Calculated properties

According to PBEsol on HSE06 geometries, interstitial O (charge 0; 0.3 Å into the Si from the interface; nearest its centre are O at 0.0 Å, Si at 1.6 Å and Si at 1.6 Å) in a stack of Si(110)–SiO2 interface (remark: atoms' shifts narrowly missed their lab check; one small model of the interface) has an initial-state contribution to the defect-induced Si 2p binding-energy shift ΔEB of an individual atom 3.4 Å from the defect center (algebraically higher of 2 distinct shifts at that distance) of -0.09 eV, a defect-induced initial-state O 1s core-level shift for one atom 3.5 Å from the defect center of -0.03 eV, a defect-induced initial-state O 1s core-level shift for one atom 3.6 Å from the defect center of -0.01 eV, a defect-induced initial-state Si 2p core-level shift for one atom 3.7 Å from the defect center of -0.02 eV, a defect-induced initial-state O 1s core-level shift for one atom 3.8 Å from the defect center of -0.01 eV and an average initial-state Si 2p BE shift due to the defect for 2 atoms 4.0 Å from its center of -0.06 eV.
According to PBEsol on HSE06 geometries, a Ge dangling bond (backed by two Ge and one Si) (charge -1; 0.3 Å into the Si0.25Ge0.75 from the interface; nearest its centre are Ge at 0.0 Å, Si at 2.4 Å and Ge at 2.5 Å) in a stack of SiO2 on strain-relaxed Si0.25Ge0.75(001) (remark: atoms' shifts narrowly missed their lab check; one small model of the interface; the alloy is an ordered stand-in) has a defect-induced initial-state Si 2p core-level shift for one atom 4.1 Å from the defect center of -0.34 eV, a defect-induced initial-state O 1s core-level shift for one atom 4.1 Å from the defect center of -0.25 eV and a defect-induced initial-state Si 2p core-level shift for one atom 4.2 Å from the defect center of -0.25 eV.
According to PBEsol on HSE06 geometries, an O vacancy (charge 0; 2.2 Å into the amorphous SiO2 from the interface; nearest its centre are Si at 1.4 Å, Si at 1.5 Å and O at 2.3 Å) in a stack of SiO2 on 4H-SiC(11-20) (remark: atoms' shifts narrowly missed their lab check; one small model of the interface) has a defect-induced initial-state Si 2p core-level shift for one atom 1.4 Å from the defect center of 0.10 eV, a defect-induced initial-state Si 2p core-level shift for one atom 1.5 Å from the defect center of 0.07 eV, a defect-induced initial-state O 1s core-level shift for one atom 2.3 Å from the defect center of 0.12 eV, a defect-induced initial-state O 1s core-level shift for one atom 2.5 Å from the defect center of 0.10 eV, an average initial-state O 1s BE shift due to the defect for 3 atoms 2.6 Å from its center of 0.01 eV and a defect-induced initial-state C 1s core-level shift for one atom 2.9 Å from the defect center of 0.11 eV.
According to PBEsol on HSE06 geometries, an O vacancy (charge 0; 0.1 Å into the amorphous SiO2 from the Si/SiO2 interface at the channel's upper face; nearest its centre are Si at 1.3 Å, Si at 1.3 Å and O at 2.2 Å) in a stack of Hf0.5Zr0.5O2/SiO2/Si(001) (remark: atoms' shifts narrowly missed their lab check; one small model of the interface) has an average initial-state Si 2p BE shift due to the defect for 2 atoms 1.3 Å from its center of -0.17 eV, a defect-induced initial-state O 1s core-level shift for one atom 2.2 Å from the defect center of 0.12 eV, a defect-induced initial-state O 1s core-level shift for one atom 2.3 Å from the defect center of 0.11 eV, an average initial-state Si 2p BE shift due to the defect for 2 atoms 3.1 Å from its center of 0.08 eV, an average initial-state Si 2p BE shift due to the defect for 2 atoms 3.2 Å from its center of 0.11 eV and a defect-induced initial-state Si 2p core-level shift for one atom 3.5 Å from the defect center of 0.04 eV.